Q: What does r2SCAN+rVV10 give for monoclinic C16H24Cl4CuN2 (C2)?
A: The site-projected magnetic moment of Cu is 0.57 μB.

Task: estimate the r²SCAN result for monoclinic Ge1 O5 Pu1 Sr1 (C2/c).
Answer: site-projected magnetic moment of Pu 3.46 μB

Q: What does r2SCAN+U give for monoclinic F7 Na3 W1 (Cm)?
A: The site-projected magnetic moment of W is 0.98 μB.

Task: estimate the r2SCAN+U result for La2NiGaO6 (P21/c).
Answer: site-projected magnetic moment of Ni 1.06 μB

Task: estimate the r²SCAN result for orthorhombic Fe1 Ir2 Sr2 (Immm).
Answer: site-projected magnetic moment of Ir 0.19 μB

Q: What does r²SCAN give for BaSr9Ca2 (P4/mmm)?
A: The site-projected magnetic moment of Ba is 0.05 μB and the site-projected magnetic moment of Ca is 0.07 μB.

Q: What does r2SCAN+U+rVV10 give for Cs3FeBr5 (I4/mcm)?
A: The site-projected magnetic moment of Fe is 3.54 μB.

Task: estimate the r2SCAN+rVV10 result for triclinic UCl3·7H2O (P-1).
Answer: site-projected magnetic moment of U 2.57 μB

Task: estimate the r²SCAN result for monoclinic P6 Pu5 U1 (C2/m).
Answer: site-projected magnetic moment of U 2.10 μB

Q: What does r²SCAN give for rhombohedral O12 Ru1 Yb6 (R-3)?
A: The site-projected magnetic moment of Yb is 0.98 μB and the site-projected magnetic moment of Ru is 1.66 μB.

Task: estimate the r²SCAN result for monoclinic Cr2 Mn1 Na3 S6 (C2/m).
Answer: site-projected magnetic moment of Mn 3.77 μB and site-projected magnetic moment of Cr 2.80 μB

Q: What does r²SCAN give for tetragonal As1 Y1 Zr1 (P4/nmm)?
A: The site-projected magnetic moment of Y is 0.18 μB and the site-projected magnetic moment of Zr is 0.08 μB.